{"compound": "transition state of the gas-phase reaction Mo(N(CH3)2)4 + cyclo[CH2SiH2CH2SiH2] → Mo(CH2SiH2CH2SiH2N(CH3)2)(N(CH3)2)3", "system": "singlet path; second reactant: a molecular model of a carbosilane ring of two Si; surface modeled: a low-k organosilicate", "method": "ωB97X-D3(BJ)", "remark": "another of the model's groups binds in the highest saddle, which may lie too low", "breaking Mo–N bond length [Å]": 2.25, "Mo–N Mayer BO (bond being broken)": 0.32, "breaking Si–C bond length [Å]": 2.07, "Si–C Mayer BO (bond being broken)": 0.73, "incipient Mo–C bond distance [Å]": 2.57, "Mayer bond order of the incipient Mo···C bond": 0.27}
{"compound": "transition state of the gas-phase protolysis Mo(N(CH3)2)4 + CH3OH → Mo(N(CH3)2)3(CH3O) + HN(CH3)2", "system": "singlet path", "method": "ωB97X-D3(BJ)", "breaking Mo–N bond length [Å]": 2.12, "Mo–N Mayer BO (bond being broken)": 0.67, "breaking H–O bond length [Å]": 1.23, "H–O Mayer BO (bond being broken)": 0.47, "incipient Mo–O bond distance [Å]": 2.37, "Mayer bond order of the incipient Mo···O bond": 0.33}
{"compound": "MoOCl3 + SiH3N(CH3)2 → MoO(N(CH3)2)Cl2 + SiH3Cl (ligand exchange, gas phase)", "method": "ωB97X-D3(BJ)", "new Mo–N bond length in the first product [Å]": 1.88, "Mayer bond index for the Mo-N bond formed in the first product": 1.13, "Hirshfeld charge q(Mo) in the first product [e]": 0.73, "new Si–Cl bond length in the second product [Å]": 2.05, "second-product Mayer bond order for the newly created Si–Cl bond": 1.13, "Si Hirshfeld charge (product 2) [e]": 0.34}
{"compound": "gas-phase protolysis MoOCl4 + (CH3)2NNH2 → MoO(CH3N(CH3)NH)Cl3 + HCl", "method": "ωB97X-D3(BJ)", "new Mo–N bond length in the first product [Å]": 1.96, "Mayer bond index for the Mo-N bond formed in the first product": 1.45, "Hirshfeld charge q(Mo) in the first product [e]": 0.76, "new H–Cl bond length in the second product [Å]": 1.28, "second-product Mayer bond order for the newly created H–Cl bond": 0.99}